Calculated properties

HfZrO4 in Pc, Al on Zr's site next to W on Hf's site, polar orthorhombic phase, Hf and Zr in alternate (001) planes, charge -3, spin 1, about C1 symmetry, nucleus: O with 1 Al at 1.83 Å, 1 W at 2.09 Å and 1 Zr at 2.12 Å, 2.09 Å from the atom with the most spin / PBEsol on HSE06 geometries / isotropic hyperfine interaction with the oxygen-17 nucleus: -4.26 MHz / ¹⁷O dipolar hyperfine coupling T (A∥ = a_iso + 2T): -4.75 MHz / site spin magnetisation (Voronoi-cell integration): 0.117 electrons
TiN(100), clean surface, band of the antisymmetric Ti-N stretch of N bonded to Hf and five Ti (one mode per cell) at the reacting site after the step HfCl4 → HfCl3* + Cl*, 1.2 nm² cell / r2SCAN+rVV10 (remark: such values missed their lab check in r2SCAN+rVV10; the product may have lower forms) / vibrational frequency in the harmonic approximation: 491 cm^-1
NbC in Fm-3m, Ir on C's site / r2SCAN (remark: not checked against measurements) / solution energy of Ir relative to bulk Ir and diamond: 4.21 eV
Ga at the coincidence interface of Cu(111) with N-terminated WC-type TaN(0001), one solute atom per 0.66 nm², matched at 4:3 surface cells, rotated by 30°, TaN strained by -0.6% and -0.6% / RPBE (remark: the same calculation in r2SCAN missed its lab check; an idealized interface, with no sites tried inside the TaN; the fracture surfaces are metastable) / Rice-Wang ΔW_sep per solute, solute retained on the cleaved Cu surface (< 0 embrittling): -0.29 eV
anatase TiO₂ co-doped with 1 Bi on Ti and 1 F on O sites per 16 formula units, lowest arrangement found, stress-free, space group P1, the ideal anatase cell's axes a ≤ b, single domain at 0 K and fixed strain / LDA (remark: the same calculation in r2SCAN+rVV10 missed its lab check; functionals give different space groups; the cell is polar, so this may be a frozen ferroelectric's response) / mean static dielectric constant ε0: 53.9 / static dielectric constant ε0 in the a direction: 43.6 / static κ along the b axis: 90.5 / static dielectric constant along c: 27.7
amorphous multicomponent oxide with In, Ga and Zn cations in a mole ratio of 4:1:1, Ga atom (bonded to 4 O; 3.43 Å from the defect) at interstitial H (charge -1; as a hydroxyl; nearest metals Zn at 2.4 Å, In at 2.5 Å, Zn at 2.7 Å, In at 2.8 Å and In at 3.0 Å) / LAK on r2SCAN geometries (remark: such values missed their lab check; a learned potential made the glass; it may ionize in a larger cell; metals trap two of the electrons, and in HSE06 such forms are almost never as stable as charge +1) / C_Q(⁷¹Ga): 11.0 MHz
non-crystalline InGaZnO₄, reaction Ga-O + CH3OH → Ga-OCH3 + H-O of one molecule with one Ga-O bond, at one 1.84 Å bond picked for a low transition state, with the attacked Ga bonded to 4 O, and the leaving O to 3 Ga at angles of 114° and 152° to the bond / r2SCAN on r2SCAN+rVV10 geometries (remark: barely checked against measurements; a learned potential made the glass; other bonds change too; probably about 0.2 eV too low, to judge by coupled cluster on molecules; the search is unsure in glasses with a metal; includes the molecule's move from another atom, where it may react more easily; the attacked bond doesn't fully break; a higher saddle may lie on the way) / ETS − E(lowest state of the molecule beside the bond): 0.46 eV
Si replacing Al at the metastable variant of the coincidence interface between θ-CuAl₂(001) with Al termination and WC-type TaN(0001) with N termination, one solute atom per 1.08 nm², matched at 3:15 surface cells, rotated by 15°, TaN strained by 0.1% and -3.7% / r2SCAN (remark: this method missed its lab check; an idealized interface, with no sites tried inside the TaN; the clean interface may be only metastable; a lower structure may exist; the fracture surfaces are metastable; a lower, rearranged form isn't counted; the conductor would break within itself first) / free-surface minus interface segregation energy per solute atom (Rice-Wang, negative = embrittling), with the solute on the CuAl₂ fracture surface: -0.05 eV / shift in the work of separation per unit interface area due to segregation, for cleavage leaving the solute on CuAl₂: -0.01 J/m^2
the reaction MoO2I2* → MoOI2* + O* on Mo(321) precovered with 10.8 H per nm², 1.11 nm² cell / harmonic transition-state theory on RPBE//rev-vdW-DF2 (remark: the layer rearranges into a higher form than its reference, and a lower one may exist; may be too fast, as any rise to the separated fragments isn't counted) / log10 of the unblocked reaction probability per gas-surface encounter at 300 °C (no blocking by the layer): 0.0
Si2N2O in Cmc21, Fe on Si's site, net spin 3 μB at charge +1 and 4 μB at charge 0 / HISS (remark: the spin is unsure) / configuration-coordinate difference ΔQ between the q = +1 and q = 0 equilibrium geometries: 1.15 amu^½ Å / largest single-atom relaxation between charge states +1 and 0: 0.11 Å
antipolar orthorhombic Pbca ZrO₂ with cation fractions of 3.12% silicon and 3.12% cerium, stress-free, one quasi-random Zr30SiCeO64 cell / r2SCAN+rVV10 (remark: not checked against measurements) / calculated band gap Eg (counting any defect levels): 2.35 eV
hydroxylated monoclinic HfO2(-111), with 2.3 terminal OH and 2.3 bridging OH per nm², Hf atom (bonded to 10 C and 2 Cl, and to O of the surface) of intact adsorbed HfCp2Cl2, coverage 0.76 per nm² / r2SCAN ΔSCF on r2SCAN+rVV10 geometries (remark: its lab check passed, but had no case like this; less sure for a transition metal in a compound) / ΔEB(Hf 4f7/2) relative to the substrate line: 0.32 eV / ΔBE_initial(Hf 4f7/2) vs. substrate peak: 0.56 eV / Hf 4f7/2 XPS shift due to final-state effects, measured from the substrate's own peak: -0.24 eV
gaseous SiMe2Et, name: ethyldimethylsilicon / binary-encounter-Bethe (BEB) theory on G0W0 levels//ωB97X-D3(BJ) (remark: this method missed its lab check) / peak electron-impact total ionization cross section (TICS): 16.6 Å²
the aqueous cleavage of the Si-N bond of Si(CH3)(NH2)2-NHSiH3 (a cluster model of SiCN) by HF2⁻ with NH4⁺, 3 further explicit waters, etchant at 1 mol/L, its parts already together, associative path / ωB97M-V/SMD//B3LYP-D4 (remark: this method missed its lab check; probably overstates the barrier, as another protonated group would leave first; another path, with a much lower barrier, may be taken instead; ωB97M-V's Si-N barriers are far below those from measured etch rates) / maximum Gibbs energy rise from the reactants or any minimum to a later transition state at 25 °C: 39.2 kJ mol⁻¹ / log10 of the Eyring rate constant per bond (s⁻¹) at 25 °C and 1 M preassociated etchant: 5.9
YAG (Y3Al5O12) in Ia-3d, Cu on Al's site, on the 16a site with 6 O neighbours at a mean 1.92 Å, with the pure elements as reservoirs / HSE06 (remark: not checked against measurements) / midgap formation energy: 6.81 eV / stable charge state q at midgap EF: -1 e / defect formation energy ΔHD,q (q = +2, EF = EV): 7.14 eV / defect formation energy ΔHD,q (q = +1, EF = EV): 7.14 eV / defect formation energy ΔHD,q (q = 0, EF = EV): 7.48 eV / defect formation energy ΔHD,q (q = -1, EF = EV): 9.95 eV
unmodified copper (100), ordered monolayer of the phosphonic acid C11H26NO3P (R-PO(OH)2 → RPO3H* + ½ H2, R = 11-aminoundecyl) / optB88-vdW on rev-vdW-DF2 geometries (remark: not checked against measurements; a small difference, which magnifies errors) / energy change per molecule added on taking the packing density from 3.94 to 4.51 per nm² (negative if energy is released): -4.2 eV
wurtzite AlN in P63mc, Hf on Al's site next to Zr on Al's site, charge -1, spin 1/2, about Cs symmetry, nucleus: Al with 4 N at 1.87 to 1.89 Å, 2.82 Å from the atom with the most spin, mean of 2 alike / HSE06 / aluminum-27 nuclear quadrupole coupling eQV_zz/h: -3.20 MHz / ηQ: 0.26 / site spin magnetisation (Voronoi-cell integration): 0.053 electrons / p-orbital spin population in the atom's PAW sphere: 0.003 electrons / d-orbital spin population in the atom's PAW sphere: 0.009 electrons
gaseous GaC12H31O2Si2, the monomer of Ga2(C6H15OSi)4H2 (C6H15OSi has SMILES CC(C)(C)[Si](C)(C)[O-]), from the crystal with space group Pbcn, 4 formula units per primitive cell, hypothetical packing copied from the Al analogue / rev-vdW-DF2 / molecular dipole moment: 1.15 D
Si–Si bond cleavage by water in the Si cluster model SiF₃-SiH(SiH₃)₂ in the aqueous phase, 3 further explicit waters, in pure water, associative path / ωB97M-V/SMD//B3LYP-D4 (remark: this method missed its lab check) / maximum Gibbs energy rise from the reactants or any minimum to a later transition state at 25 °C: 75.6 kJ mol⁻¹ / base-10 logarithm of the per-bond Eyring rate (s⁻¹) in neat water at 25 °C: -0.5
an adatom of In on free-standing monolayer 1T-SnSe2 / rev-vdW-DF2 (remark: depends on the cell's size; not checked against measurements) / binding energy of the free neutral atom to the sheet (positive if bound): 2.74 eV
AbbA CaB-stacked parallel MgCl₂-on-GaS heterobilayer, sites lettered from the bottom, anions in capitals, strained to a common lattice / rev-vdW-DF2 (remark: not checked against measurements) / ΔE relative to the AbbA BcA configuration: -0.23 meV per unit cell / d_int (distance between the layers' facing atomic planes): 3.131 Å / potential step ΔV (upper minus lower vacuum): 102.3 mV / in-plane rigid-layer mode frequency: 18.2 cm^-1 / ω_LBM (rigid layers): 36.9 cm^-1
theta-Al₂O₃, Hf–H defect pair (Hf_{Al}–Hᵢ), in its lowest form at each charge / DD-r2SCAN (remark: not checked against measurements) / acceptor level (0/1-) above Ev: 7.39 eV / pressure coefficient of ε(0/-1) − EV: 9 meV/GPa / d(EC − ET)/dp, 0/-1 level: 36 meV/GPa
bilayer of PtSSe (S-Pt-Se from the bottom) on PtSSe (Se-Pt-S from the bottom) in AcB CbA stacking, sites lettered from the bottom, anions in capitals / rev-vdW-DF2 (remark: not checked against measurements) / calculated band gap Eg: 0.77 eV
fluorinated bixbyite Y2O3(111), with 3.1 bridging F per nm², surface O atom (bonded to 3 Y, and to Mo of the adsorbate; 0.2 Å below the adsorbate-free surface's top heavy atom) beside reacted MoO2Cl2 (split into ClMoO2 (on O and Y) and Cl (on Y)), coverage 0.52 per nm² / PBEsol ΔSCF on r2SCAN+rVV10 geometries (remark: its lab check passed, but had no case like this; other products may be lower) / O 1s BE (vs. E_vac of the adsorbate-free surface, one-point calibration to experiment): 536.59 eV / ΔEB(O 1s) relative to the substrate line: 2.37 eV
clean (112̄0) surface of the 4H polytype of SiC, C atom (bonded to 3 H and Si; one of 3 alike) of intact adsorbed SiMe3Cl, coverage 0.93 per nm² / r2SCAN on r2SCAN+rVV10 geometries (remark: at best metastable, as a reacted form is lower) / Bader charge on C in the ground state: -0.71 e / final-state Bader charge of C, including the core-hole charge: -1.42 e / increase in the adsorbate's Bader electron population with the core hole (an overestimate of the charge transfer): 0.11 / spread of the C 1s initial-state shifts across like atoms (highest minus lowest): 0.30 eV
monoclinic O₂Zr, C–Ge defect pair (CO–GeZr), charge -1, spin 1/2, on the O site with 4 Zr at a mean 2.21 Å, about C1 symmetry, nucleus: O with 3 Zr at 2.04 to 2.15 Å, 2.71 Å from the atom with the most spin / HSE06 (remark: this charge is never the stable one) / p-orbital spin population in the atom's PAW sphere: 0.011 electrons
the reactant complex of the gas-phase protolysis Pt(MeCp)(CH3)Cl2 + HCl → Pt(MeCp)Cl3 + CH4, singlet / PBE0-D3(BJ)//ωB97X-D3(BJ) (remark: not checked against measurements) / enthalpy relative to the separated reactants at 298 K: -37.9 kJ mol⁻¹
aqueous-phase scission of the tin–oxygen bond in Sn(OH)₃-OSn(OH)₃ (a molecular model for SnO₂) by the HF₂⁻ ion, 3 further explicit waters, etchant at 1 mol/L, a path on which the metal first binds the new group / ωB97M-V/C-PCM//B3LYP-D4 (remark: this method missed its lab check; the metal has fewer neighbors than in many solids, so may react far more easily than its film; the metal may hold too few waters; ωB97M-V's barriers on metals are below measured ones; forms with a further bridge, which can be much lower, were left out) / base-10 logarithm of the per-bond Eyring rate in s⁻¹ at 25 °C and an etchant concentration of 1 mol L⁻¹: 3.9
interstitial H near the interface of amorphous Al2O3 on SnO(001), 0.0 Å into the SnO from interface 1, bonded to 1 O at charge +1, bonded to 1 Sn at charge -1 / HSE06+D3(BJ) (remark: one site in one model; one charge is only metastable; its depth differs with its charge; this method missed its lab check) / E(+1/-1) − EV, with EV of SnO: 1.25 eV / trap level (+1/-1) below EC of SnO: -1.01 eV / E(+1/-1) − EV, with EV of amorphous Al₂O₃: 4.24 eV / trap depth below the conduction band of amorphous Al₂O₃, +1/-1 transition: 1.20 eV
F₂Mg in P4₂/mnm, rutile-type structure, in tension along [001], other stresses relaxed / r2SCAN (remark: past the first instability in r2SCAN) / interatomic distance of the most elongated Mg-F neighbor pair at 35% strain in tension: 2.375 Å / interatomic distance of the most elongated Mg-F neighbor pair at 37.5% strain in tension: 2.408 Å / interatomic distance of the most elongated Mg-F neighbor pair at 40% strain in tension: 2.441 Å
bare InAs(110), band of the Mo-Cl stretch of Cl bonded to Mo (one mode per cell) at the reacting site after the step MoO2Cl2 → MoO2Cl* + Cl*, 1.6 nm² cell / r2SCAN+rVV10 (remark: not checked against measurements; the product may have lower forms) / absolute IR intensity A per cell (E-field perpendicular to the surface): 44 km/mol
zinc-blende InP in F-43m, O on P's site next to Si on In's site, charge +1, spin 1/2, about Cs symmetry, nucleus: In with 1 O at 2.27 Å and 3 P at 2.55 to 2.65 Å, 4.02 Å from the atom with the most spin / HSE06 (remark: this charge is never the stable one) / site spin magnetisation (Voronoi-cell integration): 0.047 electrons / Ns↑ − Ns↓ in the atom's PAW sphere: 0.006 electrons / p-orbital spin population in the atom's PAW sphere: 0.019 electrons / d-orbital spin population in the atom's PAW sphere: 0.001 electrons